Sm2V2O7 (Fd-3m) by r2SCAN+U => formation energy of a surface O vacancy 2.25 eV
K3V3O8 (P-3m1) by r2SCAN+U => formation energy of a surface O vacancy 4.46 eV
GaVMoO7 (P-1) by r2SCAN+U => formation energy of a surface O vacancy 3.83 eV
SrV4O9 (P4/n) by r2SCAN+U => formation energy of a surface O vacancy 5.01 eV
Mg2VO3 (Immm), element: O by r2SCAN+U => formation energy of a surface O vacancy 6.27 eV
ZnNiAl4O8 (F-43m) by r2SCAN+U => formation energy of a surface O vacancy 5.19 eV
hematite (iron(III) oxide), element: O, face: (0 1 2) by r2SCAN+U => formation energy of a surface O vacancy 2.91 eV
barium pentatitanate (BaTi5O11) (P2_1/c) by r²SCAN => formation energy of a surface O vacancy 3.89 eV
MgScAlO4 (P2/m), element: O by r²SCAN => formation energy of a surface O vacancy 6.54 eV
MgV3O9 (C2/c) by r2SCAN+U => formation energy of a surface O vacancy -0.13 eV
ReO3-type uranium(VI) oxide by r²SCAN => formation energy of a surface O vacancy 2.46 eV
GdCrO3 (Pnma) by r²SCAN => formation energy of a surface O vacancy 4.58 eV
DyCrO3 (Pnma) by r²SCAN => formation energy of a surface O vacancy 4.57 eV
tephroite (manganese orthosilicate) by r2SCAN+U => formation energy of a surface O vacancy 5.33 eV
Li4FeNbW2O12 (P1) by r2SCAN+U => formation energy of a surface O vacancy 2.98 eV
Ca2TiWO6 (P21/c) by r2SCAN+U => formation energy of a surface O vacancy 5.03 eV
Ga2V4O9 (C2/c) by r2SCAN+U => formation energy of a surface O vacancy 4.77 eV
Zn3Ta2O8 (C2/c) by r²SCAN => formation energy of a surface O vacancy 4.71 eV
ZnMnSi2O6 (C2/c), element: O, face: (1 1 0) by r2SCAN+U => formation energy of a surface O vacancy 5.20 eV
Ba7Ca2Mn3V2O20 (R-3m), element: O, face: (0 1 5), u: Mn 4 by r2SCAN+U with 4 eV on Mn => formation energy of a surface O vacancy 1.57 eV
Fe4Ti2O9 (P1), element: O by r2SCAN+U => formation energy of a surface O vacancy 5.66 eV
double perovskite Ba2NiMoO6 (Fm-3m), element: O, face: (1 1 0) by r2SCAN+U => formation energy of a surface O vacancy 2.90 eV
BaFe2(PO4)2 (P2_1/c), element: O, face: (1 0 0) by r2SCAN+U => formation energy of a surface O vacancy 4.23 eV
SrFe2Sb2O8 (P2_1/c), element: O, u: Fe 4 by r2SCAN+U with 4 eV on Fe => formation energy of a surface O vacancy 1.45 eV